Computed values

| Crystal | Symmetry | Case | Theory | Remark | Result |
|---|---|---|---|---|---|
| clean Mo(110) | - | surface Mo atom (bonded to 10 Mo, and to C of the adsorbate; 0.1 Å above the adsorbate-free surface's top heavy atom; one of 2 alike) beside intact adsorbed 3-hexyne, adsorbed at an areal density of 0.89/nm² | r²SCAN ΔSCF on r²SCAN+rVV10 geometries | its lab check passed, but had no case like this | molybdenum 3d5/2 electron binding energy below the Fermi level after calibration against a single experimental peak 227.86 eV; EB(Mo 3d5/2) − EB(substrate Mo 3d5/2) -0.03 eV; initial-state Mo 3d5/2 chemical shift referenced to the substrate signal 0.05 eV; core-hole screening contribution to the Mo 3d5/2 BE shift relative to the substrate signal -0.08 eV |
| elementary step TiI₄(ads) + H(ads) → TiI₃(ads) + HI(ads) on the Al-terminated (110) surface of Al₃Ti | - | - | harmonic transition-state theory on r²SCAN+rVV10//rev-vdW-DF2 | the same calculation in rev-vdW-DF2 missed its lab check on barriers; may include the slab's own magnetism; probably too high; only an estimate, as no saddle converged | common logarithm of the rate constant of the forward reaction in s⁻¹ per site, at 200 °C and unit coverages -3.6; common logarithm of the rate constant of the forward reaction in s⁻¹ per site, at 300 °C and unit coverages -0.3; common logarithm of the rate constant of the forward reaction in s⁻¹ per site, at 400 °C and unit coverages 2.1 |
| beta-Si₃N₄ | - | Re substitutional on Si, most favourable atomic arrangement for each defect charge | DD-r²SCAN | not checked against measurements | lowest principal elastic dipole moment at charge -1 and EF = Ev (positive sign: defect expands the lattice) 5.9 eV; intermediate principal value of the force dipole tensor (elastic dipole, positive for dilation of the crystal) in the -1 charge state, EF at the valence band top 18.3 eV; largest principal value of the elastic dipole tensor in charge state -1 with the Fermi level at the VBM (positive for lattice expansion) 19.7 eV |
| baddeleyite (ZrO₂) | - | In substitutional on Zr, charge state -1, free-carrier scattering neglected, directionally averaged | PBEsol (partly with r²SCAN force constants) + T-matrix and Boltzmann transport | the same calculation in r2SCAN missed its lab check on dopants that give free carriers; the defect's scattering is probably a little low; the host's anharmonic force constants fit less well than usual | defect concentration at which κ_latt(300 K) is 10% below its defect-free value 1.7e+20 cm⁻³ |
| Mo₂N | I4₁/amd, No. 141 | Au diffusion via vacancies, on the Mo sublattice, in a pair with one Mo vacancy | r2SCAN | not checked against measurements; the host's order may not be its lowest; the perfect host can distort, which makes this less sure; may not be converged with the cell's size | solute–vacancy binding energy (positive = attractive) 0.72 eV |
| the gas-phase dissociative ionization e⁻ + RhI(CO)2 → Rh(CO)2 + I⁺ + 2 e⁻ | - | - | r²SCAN-D4//ωB97X-D3(BJ) | not checked against measurements; includes a large, rough spin-orbit shift | thermochemical threshold at 0 K 13.14 eV |
| gaseous TaCl4I | - | name: tetrachloroiodotantalum | PBE0-D3(BJ)//ωB97X-D3(BJ) | not checked against measurements | first vertical ionization energy 9.75 eV; adiabatic ionisation energy 9.07 eV; adiabatic electron affinity 2.66 eV |
| clean Cu(111) | - | (cyclopentadienyl)tris(dimethylamido)hafnium adsorbed on a full inhibitor layer of CF3COOH (bound by CF3COOH → C2O2F3* + ½ H2; 6.1 per nm²), less one molecule per cell,, surface cell area 1.48 nm² | transition-state theory on r²SCAN+rVV10 | not checked against measurements; the adsorbed precursor is ionized, so this holds only at about one per cell; with estimated vibrations | activation energy of non-dissociative desorption at 250 °C (Arrhenius) 0.82 eV; log10(A_des / s⁻¹) for molecular desorption at 250 °C 19.1; log10 of the rate constant for non-dissociative desorption in s⁻¹ at 150 °C 9.3; log10 of the rate constant for non-dissociative desorption in s⁻¹ at 250 °C 11.2; log10 of the rate constant for non-dissociative desorption in s⁻¹ at 350 °C 12.4 |
| gas-phase reaction W(CO)4 → W(CO)3 + CO | - | - | PBE0-D3(BJ) | - | W-L bond length in the reactant (L = leaving ligand, bound through C) 2.030 angstrom; total Wiberg-Mayer bond order to the dissociating ligand 0.89; reciprocal of the compliance constant of the bond that breaks 239 N/m; q_Bader(LG), reactant (LG = leaving group) -0.31 e; bond snapping energy (electronic, unrelaxed fragments) 226 kJ/mol |
| tetragonal P42/nmc ZrO₂ (100) film sandwiched between W(110) electrodes under short-circuit conditions | - | 8 cation planes thick, clamped to the polar phase's lattice, pseudocubic indices, fourfold axis in the plane along the polar phase's long axis, bcc W strained to fit the film, abrupt single-domain model | PBEsol on r²SCAN+rVV10 geometries | not checked against measurements | magnitude of the out-of-plane electric field in the film 0.4 MV/cm |
| gaseous InBr3(NHMe2) | - | name: tribromo(dimethylamine)indium | ωB97X-D3(BJ) | - | zero-point energy 2.691 eV |
| ionizing electron–InH(NH₂)₂ collision in the gas phase that yields the InH(NH₂) cation, a neutral NH₂ fragment and 2 free electrons | - | - | r²SCAN-D4//ωB97X-D3(BJ) | not checked against measurements; a structure keeps a stray imaginary mode | thermochemical threshold at 0 K 9.66 eV |